Ga2 H2 O9 S1 Te1 (space group P21/m), (001)-oriented surface; r2SCAN+rVV10; semilocal electron affinity χ = E_vac − EC: 4.23 eV; semilocal ionisation potential IP = E_vac − EV: 9.17 eV
Cl1 H1 O1 Th1 (space group R-3m), (0001)-oriented surface; r2SCAN+rVV10; semilocal electron affinity χ = E_vac − EC: 3.76 eV; semilocal ionisation potential IP = E_vac − EV: 7.83 eV
Al1 Ga1 P2 (space group P-4m2), (100)-oriented surface; r2SCAN+rVV10; semilocal electron affinity χ = E_vac − EC: 3.94 eV; semilocal ionisation potential IP = E_vac − EV: 5.73 eV
Bi3 O7 Ta1 (space group C2221), (110)-oriented surface; r2SCAN+rVV10 (remark: about 0.5 eV more on a face of like energy); semilocal electron affinity χ = E_vac − EC: 2.37 eV; semilocal ionisation potential IP = E_vac − EV: 5.08 eV